DFT results

| Formula | Symmetry | Functional | Remark | Energy of mixing ΔE$_{mix}$ (reference states: GaPO$_4$ and AlPO$_4$, both in space group P3121) [meV per atom] |
|---|---|---|---|---|
| AlGa$_2$P$_3$O$_{12}$ | C2 | DFT-PBEsol | doubtful: it includes the strain energy of another functional's geometry | 0.511 |